DFT results

orthorhombic CdAlCrS$_4$ (Imma) by DFT-PBE -> net magnetic moment μ 0.4 μB per atom
tetragonal MnCo$_2$Pd (P4mm) by DFT (r2SCAN) -> net magnetic moment μ 2.0 μB per atom